crystal  space group  case  theory  remark  result
wurtzite aluminum nitride  -  Be_Al–Vac_Al pair, net magnetization 1 μB (q = +1), 0 μB (q = 0), metastable geometry for q = +1  HISS  the same atoms are lower as another defect; may be a broken-symmetry spin state; the spin is unsure; such values missed their lab check  reorganisation energy λ for q = +1, starting at the q = 0 equilibrium geometry 1.33 eV; electron–phonon coupling strength (Huang–Rhys factor) in charge state +1, from the geometry of charge state 0 25; ħω_eff, charge state q = +1, along the +1/0 configuration coordinate 49 meV; reorganisation energy λ for q = 0, starting at the q = +1 equilibrium geometry 1.25 eV; electron–phonon coupling strength (Huang–Rhys factor) in charge state 0, from the geometry of charge state +1 18; ħω_eff, charge state q = 0, along the +1/0 configuration coordinate 64 meV
a free-standing (112) film of 8 cation layers cut from tetragonal (P42/nmc) Hf0.5Zr0.5O2  -  indexed on a 3.6 × 3.6 × 5.2 Å cell, Hf and Zr in alternate planes, with 3 × (O replaced by 2 F) on each face per 37 Å² cell  PBEsol on r²SCAN+rVV10 geometries  not checked against measurements; the film left that phase as it relaxed, and what it became depends on the search; rough, as the bare film leaves this phase  reaction energy relative to the bare film per O replaced by 2 F, consuming HF and releasing H2O (negative if favorable) -1.909 eV
clean Ru(0001)  -  surface Ru atom (bonded to 9 Ru, and to C of the adsorbate; level with the adsorbate-free surface's top heavy atom; one of 6 alike) beside reacted GaMe3 (split into CH3Ga (on Ru) and 2 × CH3 (on Ru)), at a coverage of 0.99/nm²  r²SCAN+rVV10  other products may be lower  lower end of the Ru–Ru bond-length range 2.58 Å; largest bonded Ru–Ru distance 2.75 Å; ruthenium–carbon bond distance to the adsorbate 2.29 Å
In-Ga-Zn oxide (amorphous, 2:1:1 metal atomic ratio)  -  O atom (bonded to 2 In and 1 Ga; 3.05 Å from the defect) at interstitial H (charge +1; as a hydroxyl; nearest metals In at 2.7 Å, In at 2.7 Å, In at 2.8 Å, In at 3.2 Å and Ga at 3.4 Å)  r²SCAN  such values missed their lab check; a learned potential made the glass  ¹⁷O quadrupolar coupling constant C_Q 4.14 MHz; asymmetry ηQ of the quadrupole coupling tensor 0.75
complex of N_Se and an adjacent in-plane V_Se in a free-standing 2H-phase MoSe2 monolayer  -  -  rev-vdW-DF2  a lower bound, as the guest's own compounds aren't counted; not checked against measurements  defect formation energy in the neutral charge state, Mo-rich limit, N2 gas as the N reservoir 2.06 eV; defect formation energy in the neutral charge state, Se-rich limit, N2 gas as the N reservoir 3.91 eV
4-atom Ti cluster on bare distorted cubic TaN(100)  -  most stable structure located, not reacted with the substrate  RPBE  the same calculation in r2SCAN+rVV10 missed its lab check; rests on an intact structure that is metastable against reacting with the surface; a soft, vacancy-free slab, unlike the real crystal  Eb/n relative to isolated adatoms (positive = attractive) 1.03 eV; energy cost of splitting off one atom as an isolated adatom 2.00 eV; formation energy per atom with respect to bulk metal 0.60 eV; per-atom atomization energy of the supported cluster, to free atoms and the bare surface 4.22 eV; splitting energy into 2-atom + 2-atom adsorbed clusters 1.90 eV
initially bare NiSi(010) surface (Pnma, shortest axis b) at an adsorbed I coverage of 3.5 nm⁻²  -  removal of one surface atom as Ni(g), 1.13 nm² surface cell  rev-vdW-DF2//r²SCAN+rVV10  not checked against measurements; a rebuilt layer, which a real surface needn't reach; an upper bound; the starting surface has a lower form  ΔE_rem (minimum over sites found, any ligands supplied by the surface) 5.75 eV
4H-silicon carbide  #186  Fe_Si center, 4H polytype, charge -2, spin 2, on the hexagonal site of Si, about Cs symmetry, nucleus: C with 3 Si at 1.82 to 1.83 Å and 1 Fe at 2.04 Å, 2.04 Å from the atom with the most spin  HSE06  sensitive to the k-mesh  principal ¹³C hyperfine coupling constant of smallest magnitude -0.19 MHz; ¹³C hyperfine tensor eigenvalue with the second-largest absolute value -4.86 MHz; principal ¹³C hyperfine coupling constant of largest magnitude -5.08 MHz; core-polarization contribution to the ¹³C isotropic hyperfine coupling constant -0.78 MHz
c-boron nitride  -  copper at the boron position  DD-RSH-CAM  -  shortest Cu–N separation, defect charge +1 1.78 Å; Δr(Cu) from the lattice site, q = +1 0.02 Å; shortest Cu–N separation, defect charge 0 1.77 Å; Δr(Cu) from the lattice site, q = 0 0.08 Å; shortest Cu–N separation, defect charge -1 1.80 Å; Δr(Cu) from the lattice site, q = -1 0.01 Å
gaseous Mo(MeCp)(CO)  -  name: carbonyl(methylcyclopentadienyl)molybdenum  B2GP-PLYP-D3(BJ)//ωB97X-D3(BJ)  this method's mean absolute error is over its lab check's limit; a ground state's spin is unsure; spin-contaminated  IE_ad 6.33 eV
CH3C(CH2)NCH* → CH3C(CH)NCH* + H* on the Si-terminated CoSi2(111) surface  -  -  harmonic transition-state theory on r²SCAN+rVV10//rev-vdW-DF2  the same calculation in rev-vdW-DF2 missed its lab check on barriers  log10(kf/s⁻¹) at 200 °C 10.2; log10(kf/s⁻¹) at 300 °C 10.6; log10(kf/s⁻¹) at 400 °C 10.9; base-10 logarithm of the per-site reverse rate constant in s⁻¹ at 300 °C and unit coverages 8.0
clean Cu(100)  -  ordered monolayer of the phosphonic acid C12H27O3P (R-PO(OH)2 → RPO3* + H2, R = dodecyl)  rev-vdW-DF2  this kind of calculation missed its lab check  SAM packing density with the lowest energy per adsorbate (3.94 vs 4.51 vs 5.26) 3.94 molecules/nm²